Calculated properties

[DFT (r2SCAN)] Ti3AuCN [P-3m1], 197Au Mössbauer spectrum: QS(Au) = -3.58 mm/s, Vzz(Au) = -33.8 ×10²¹ V/m², electric field gradient asymmetry η at the gold nucleus = 0.00
[r²SCAN with HSE06 band edges] BaGa2Ge2O8 [P21/c], Sb on Ge's site, site 4e at 0.44 0.7 0.07, in the growth that favours it most: formation energy (charge +1, Fermi level at VBM) = -1.83 eV, formation energy (charge 0, Fermi level at VBM) = 1.82 eV, formation energy (charge -1, Fermi level at VBM) = 5.49 eV
[DFT (r2SCAN)] Zn2Sn2As3N [C2, No. 5]: one-dimensional rms displacement of Zn atoms at 298 K = 0.103 angstrom, one-dimensional rms displacement of Sn atoms at 298 K = 0.088 angstrom, one-dimensional rms displacement of As atoms at 298 K = 0.089 angstrom, one-dimensional rms displacement of N atoms at 298 K = 0.086 angstrom
[DFT (r2SCAN)] LiHSeO3 [P212121]: electron Fröhlich coupling constant = 5.93, Fröhlich α (holes) = 6.68
[DFT (r2SCAN)] Ba2PtAg3In4 [P-4m2, No. 115]: Vzz(Pt) = 15.1 ×10²¹ V/m², electric field gradient asymmetry η at the platinum nucleus = 0.00
[HSE06 + SOC] CdZnGe2P4 [I-4]: Sc (undoped, 900 K) = -124 μV K⁻¹
[DFT (r2SCAN)] Mg2IrZn [Cmcm]: Vzz(Ir) = -9.55 ×10²¹ V/m², electric field gradient asymmetry η at the iridium nucleus = 0.68
[HSE06 + SOC] K2Pt [Fm-3m], holes (remark: The holes are so heavy that they may hop rather than move in bands, which the calculation assumes): S (900 K, doping 1e+18 cm⁻³) = 895 μV K⁻¹
[DFT (r2SCAN)] SrIrAs [P213, No. 198]: Vzz(Ir) = 24.4 ×10²¹ V/m², electric field gradient asymmetry η at the iridium nucleus = 0.00
[r²SCAN shifted to the HSE06 gap] Sr2GaTiS5 [Cmc21]: computed absorption edge offset above Eg = 0.39 eV, photon energy hν at the 10 per micron onset of direct absorption = 4.32 eV
[DFT (r2SCAN)] Cu3Ti3NbO12 [R-3]: net spin moment = 0.00 μB per atom
[DFT (r2SCAN)] PtCuAg2 [P4mm]: Vzz(Pt) = 5.39 ×10²¹ V/m², electric field gradient asymmetry η at the platinum nucleus = 0.00